Computed values

When AuBiYb (space group P6_3mc) is calculated with r2SCAN+rVV10, the zz component of the Au electric-field-gradient tensor in its principal axis system is 2.48 ×10²¹ V/m², the Au quadrupolar asymmetry parameter ηQ is 0.00, the magnitude of e²qQ/h at the Au site is 32.9 MHz and the highest Au NQR frequency is 16.4 MHz.
When the 197Au Mössbauer spectrum of Y2AuZn3Ga4 (space group P-4m2) is calculated with r2SCAN meta-GGA, the Au quadrupole splitting is -1.08 mm/s, the zz component of the Au electric-field-gradient tensor in its principal axis system is -10.2 ×10²¹ V/m² and the Au quadrupolar asymmetry parameter ηQ is 0.00.
We ran r2SCAN with spin–orbit coupling on Co3WZr2 (space group R-3m) and found that its magneto-crystalline anisotropy energy density K_MCA is -0.061 MJ/m³ and its magneto-crystalline anisotropy energy E_MCA is -0.012 meV per magnetic atom.
When Ti3Co2Au (space group P4/mmm) is calculated with r2SCAN meta-GGA, the zz component of the Co electric-field-gradient tensor in its principal axis system is 0.65 ×10²¹ V/m², the magnitude of e²qQ/h at the Co site is 6.60 MHz, the highest Co NQR frequency is 1.41 MHz, the zz component of the Au electric-field-gradient tensor in its principal axis system is -11.5 ×10²¹ V/m² and the Au quadrupolar asymmetry parameter ηQ is 0.00.
When holes in K2NiF4-type barium orthoplumbate is calculated with HSE06 with spin–orbit coupling, the thermoelectric power at 900 K and a carrier density of 1e+18 cm⁻³ is 833 uV/K, the thermoelectric power at 900 K and a carrier density of 1e+19 cm⁻³ is 635 uV/K, the thermoelectric power at 900 K and a carrier density of 1e+20 cm⁻³ is 436 uV/K and the thermoelectric power at 900 K and a carrier density of 1e+21 cm⁻³ is 236 uV/K.
We ran r2SCAN with spin–orbit coupling on holes in naldrettite (Pd2Sb) (remark: The undoped crystal's own electrons and holes change the coefficient by 10 μV/K or more up to 10²¹ per cm³ at 300 K, up to 10²¹ at 600 K and up to 10²¹ at 900 K, and the second set's often at heavier doping and lower temperature too. Those values, of which some even have their sign reversed, hang on the overlap, and on giving electrons and holes the same relaxation time. HSE06 gives these bands no gap) and found that its thermoelectric power at 900 K and a carrier density of 1e+18 cm⁻³ is 8 uV/K, its thermoelectric power at 900 K and a carrier density of 1e+19 cm⁻³ is 8 uV/K and its thermoelectric power at 900 K and a carrier density of 1e+20 cm⁻³ is 8 uV/K.
When Fm-3m Cu(111) on P3121 BeF2(10-10) is calculated with r2SCAN+rVV10 with HSE06 band edges (remark: this method failed a lab check: a barrier's change between two metals on one substrate), the Schottky barrier Φn is 4.01 eV and the Schottky barrier Φp is 7.05 eV.
When Al3Ni4Ta (space group R-3m) is calculated with r2SCAN meta-GGA, the ε1 at 633 nm is 0.55.
We ran r2SCAN with spin–orbit coupling on Ga3Hf2Mn (space group P6_3/mmc) and found that its magneto-crystalline anisotropy energy density K_MCA is 1.12 MJ/m³ and its magneto-crystalline anisotropy energy E_MCA is 0.69 meV per magnetic atom.
We ran r2SCAN meta-GGA on BaAu6Sn8 (space group R-3) and found that its magnitude of e²qQ/h at the Au site is 173 MHz and its highest Au NQR frequency is 87.4 MHz.
We ran HSE06 hybrid DFT on CsS3V (space group P-1) and found that its calculated minimum vertical gap between the valence and conduction bands is 1.59 eV.
When F-43m ZrCoBi(110) on Pm-3m Sr3BiN(110) is calculated with r2SCAN+rVV10 with HSE06 band edges (remark: this method missed its lab check), the ΔEv (ZrCoBi relative to Sr3BiN) is -0.52 eV and the ΔEc (ZrCoBi relative to Sr3BiN) is 0.15 eV.